Computed values

r²SCAN run on Ta3Sc on amorphous HfO2 (remark: a learned potential made the glass; this method failed a lab check: effective work function on HfO₂) finished: effective work function = 3.44 eV
r2SCAN+rVV10 run on film of tetragonal HfO2(100) on cubic ScNiSb(110) finished: work of separation = 1.88 J/m², shortest distance across = 2.00 Å, interface dipole = -2.01 eV
r²SCAN run on TiSi2 on Ga2AsSb(001) finished: interface energy = 1.22 J/m²
r2SCAN+rVV10 with HSE06 band edges run on hexagonal WS2(0001)/tetragonal LaOF(101) stack finished: valence offset (film less substrate) = 1.44 eV, conduction offset (film less substrate) = -3.45 eV
r2SCAN+rVV10 with HSE06 band edges run on orthorhombic Ca2SnO4(111)/tetragonal AgAuF4(101) stack finished: valence offset (film less substrate) = 0.788 eV, conduction offset (film less substrate) = 2.96 eV
r2SCAN with hybrid band edges run on Sc0.8Nb0.2O1.7 on top of GaN (remark: a learned potential made the glass) finished: hole barrier = 1.03 eV
r2SCAN+rVV10 run on film of tetragonal AgAlS2(101) on cubic CdSe(110) finished: work of separation = 0.710 J/m², shortest distance across = 2.34 Å, interface dipole = 0.347 eV
r2SCAN+rVV10 run on BeAl2O4(100) covered by Bi(0001) finished: spacing = 2.39 Å
r2SCAN+rVV10 run on film of cubic TmAu(100) on fcc Cu(100), coincidence cell 4 finished: work of separation = 3.19 J/m², shortest distance across = 2.62 Å, contact potential = -0.0573 eV
r2SCAN+rVV10 with HSE06 band edges run on cubic Ca3SnO(100)/cubic LiI(100) stack finished: valence offset (film less substrate) = 4.73 eV, conduction offset (film less substrate) = 0.00774 eV
r2SCAN+rVV10 with HSE06 band edges run on cubic AlSb(110)/SiO2(100) (P4_12_12) stack finished: valence offset (film less substrate) = 4.02 eV, conduction offset (film less substrate) = -1.98 eV
r2SCAN+rVV10 with HSE06 band edges run on α-Cr2O3(0001)/hexagonal CuI(0001)B stack, coincidence cell 2 finished: valence offset (film less substrate) = -1.26 eV, conduction offset (film less substrate) = 0.696 eV
r2SCAN+rVV10 with HSE06 band edges run on tetragonal Sr2TiO4(001)/rhombohedral KLaO2(10-14) stack finished: valence offset (film less substrate) = 0.0279 eV, conduction offset (film less substrate) = -1.57 eV
r2SCAN+rVV10 with HSE06 band edges run on 1L α-In2Se3 (tetrahedral In down)/Cr(110) interface (remark: the sheet didn't stay whole; this method failed a lab check: a barrier's change between two contacts, against spectra) finished: electron barrier = 0.651 eV, hole barrier = 0.886 eV
r2SCAN+rVV10 run on 2D heterostructure MoTe2/PdSe2 finished: binding energy = 16.4 meV/Å², spacing = 3.49 Å, interface dipole = -0.112 eV
r2SCAN+rVV10 run on film of tetragonal Ni3P(110) on monoclinic AlNbO4(110) (remark: this method failed a lab check: work of separation) finished: work of separation = 0.983 J/m²